Simulation summary

Task: estimate the r2SCAN+rVV10 result for a zero-bias MIM junction of FE Hf0.5Zr0.5O2(001) (Pca2_1) with W(110) on both sides (8 cation planes thick, ordered alloy, bcc W strained to fit the film, single domain, polarization counted from cubic fluorite, with Si in place of all the outermost cations at its top interface, polarized away from the top interface) (remark: not checked against measurements; an interface reacted).
Answer: shift of the top interface's electron barrier from the stoichiometric interface's 0.31 eV

Q: What does HSE06 on r2SCAN geometries give for an O atom (bonded to 1 In, 1 Ga and 1 Zn; 3.00 Å from the defect) at an O vacancy holding one H (charge +1; as H on metal; the missing O was bonded to 1 Ga and 3 Zn; nearest metals Zn at 1.8 Å, Zn at 1.8 Å, Zn at 2.7 Å, Zn at 2.9 Å and Ga at 2.9 Å) in amorphous indium gallium zinc oxide with an atomic ratio of In:Ga:Zn = 1:3:6 (remark: such values missed their lab check; a learned potential made the glass; includes a lasting rearrangement of the glass)?
A: The quadrupole coupling C_Q of ¹⁷O is 4.51 MHz.

Q: What does HSE06 on r2SCAN+rVV10 geometries give for monoclinic (P21/c) HfO2 with Ho on 6.25% of the cation sites and compensating vacancies on 1.56% of the O sites (stress-free, one quasi-random Hf30Ho2O63 cell) (remark: not checked against measurements; 4f levels left out)?
A: The highest filled level relative to the polar Pca21 phase's (aligned at the anions) is 0.05 eV and the lowest empty level relative to the polar Pca21 phase's (aligned at the anions) is 0.48 eV.

Task: estimate the RPBE//r2SCAN+rVV10 result for the reaction H2 → H* + H* (dissociative adsorption) on clean RuO2(110) (1.18 nm² surface cell) (remark: not checked against measurements; its electronic state is in doubt; r2SCAN+rVV10's magnetism here may be an artefact).
Answer: adsorption energy before reaction (negative if bound) -0.17 eV, reaction energy (from the separated reactants to the product) -0.66 eV and reaction energy (from the separated reactants to the product, at the best site found) -1.60 eV

Q: What does r2SCAN+rVV10 give for Hf(OtBu)4 adsorbed on Si0.5Ge0.5(100)-(2×1), with one H on each dimer atom (molecular adsorbate, areal density 0.41 nm⁻²) (remark: one random arrangement of the alloy)?
A: The deformation energy of the surface is 0.01 eV, the deformation energy of the adsorbate is 0.08 eV, the interaction energy of the deformed adsorbate and surface is -0.81 eV and the nonlocal dispersion term of the adsorption energy is -0.74 eV.

Task: estimate the HSE result for the Na_Al defect in Al7BN8 [Cm] (chemically ordered alloy, 4b site, 4 N neighbors, mean bond length 1.90 Å) (remark: a lower state may be missing).
Answer: emission width at 300 K (electron capture at charge -1) 0.63 eV

Task: estimate the vdW-DF2 result for atomic N adsorbed on clean Ag(111) (0.87/nm² coverage).
Answer: shortest bond from adsorbate N to surface Ag 2.14 Å

Task: estimate the r2SCAN+rVV10 result for the ligand transfer F* + AlCl(CH3)2 → Cl* + AlF(CH3)2, which hands Cl to a top Al atom (originally bonded to 6 F; already with 2 Cl in place of as many F) on α-AlF3(01-12) at its sixfold site (1.92 nm² cell) (remark: not checked against measurements; the ligand ends on another atom).
Answer: reaction energy (from the separated reactants to the separated products) 0.15 eV

Task: estimate the r2SCAN+rVV10 result for the band of the free S-H stretch of hydrogen-bonded SH2 bonded to Zn (mixed with the S-H stretch of SH bonded to Zn; one mode per cell) on zinc-blende ZnS(110), with one H2S for each top Zn, a third of them split into SH and H (1.2 nm² cell).
Answer: harmonic wavenumber 2644 cm-1 and harmonic wavenumber with D in place of H 1898 cm-1

Q: What does PBEsol on rescaled r2SCAN geometries give for brittle cleavage along a (111) sheet of Rh solutes occupying Ir lattice sites in Ir (iridium) [Fm-3m] (1 Rh per 4 primitive in-plane unit cells (planar density 3.91 × 10¹⁴ cm⁻²), electrically neutral cell, fracture plane between layers initially 2.22 Å apart) (remark: not checked against measurements)?
A: The relaxed work of separation (both faces together) is 5.32 J/m².

Q: What does r2SCAN+rVV10 give for an unsupported 6-cation-layer Hf0.5Zr0.5O2 (-111) slab cleaved from the monoclinic P21/c phase (plane-by-plane Hf–Zr alternation, no passivation, Sr_Hf ×1 and V_O ×1 per 44 Å², dopants in the outermost cation plane) (remark: not checked against measurements)?
A: The mean change on doping in the bond vectors of cation layer 1 (counted from the face near the dopants) is 0.48 Å, the mean change on doping in the bond vectors of cation layer 2 (counted from the face near the dopants) is 0.08 Å, the mean change on doping in the bond vectors of cation layer 3 (counted from the face near the dopants) is 0.02 Å, the mean change on doping in the bond vectors of cation layer 4 (counted from the face near the dopants) is 0.01 Å, the mean change on doping in the bond vectors of cation layer 5 (counted from the face near the dopants) is 0.00 Å and the mean change on doping in the bond vectors of cation layer 6 (counted from the face near the dopants) is 0.00 Å.

Q: What does DD-r2SCAN give for the Sb_N defect in w-aluminum nitride (spin-polarized, total moment 1 μB at charge state +1 and 0 μB at charge state 0) (remark: the carrier changes its orbital on the way; from an extrapolated curve; such barriers missed their lab check, and real ones can be far lower)?
A: The classical capture barrier from the configuration-coordinate curves (hole capture at charge 0) is 1.03 eV.